First-principles data

monoclinic Sc3Ni2Zn4 [C2/m]; r2SCAN meta-GGA; unscreened plasma energy of free electrons: 3.61 eV; least unscreened plasma energy over polarisations: 2.40 eV; lowest plasmon: 13.68 eV; plasmonic quality −ε1/ε2 at 633 nm: 0.42; sunlight absorbed by an opaque piece: 37 %; daylight through a 10 nm film: 30 %